{"formula": "Ti11IrB24 (10-11) surface", "sg": "No. 166", "xc": "r2SCAN", "work function [eV]": 4.63}
{"formula": "Cu2ZnSiTe2Se2 (001) surface", "sg": "No. 42", "xc": "r2SCAN+rVV10", "surface energy [J/m2]": 0.54}
{"formula": "Sc4Ti3O12", "sg": "No. 148", "xc": "r2SCAN", "bulk modulus [GPa]": 198}
{"formula": "NaSr3TaO6", "sg": "R-3c", "xc": "r2SCAN", "magnetic moment [μB/atom]": 0.00}
{"formula": "Ti4ZnN2 (0001) surface", "sg": "No. 194", "xc": "r2SCAN", "remark": "on the Ti side of (0001), next to Ti", "barrier to splitting adsorbed NH3 in r2SCAN [eV]": 0.31, "transition-state energy for splitting NH3 in r2SCAN [eV]": -0.568, "energy of NH3's fragments side by side in r2SCAN [eV]": -3.21}
{"formula": "Nb4Au (10-14) surface", "sg": "No. 166", "xc": "r2SCAN", "surface energy [J/m2]": 2.03}
{"formula": "NaHoTe2 (10-14) surface", "sg": "No. 166", "xc": "r2SCAN+rVV10", "surface energy [J/m2]": 0.46}
{"formula": "MgBeO2", "sg": "No. 122", "xc": "HSE06", "calculated band gap [eV]": 6.51}